## GeSnO4 in Cmmm, orthorhombic, at the lattice parameters of GeTiO4
PBE0 results
calculated band gap: 3.93 eV